Simulation summary

| crystal | symmetry | case | method | ionization potential [eV] |
|---|---|---|---|---|
| K3P | P63/mmc | (10-11) surface, 8.9 Å film | r2SCAN | 2.05 |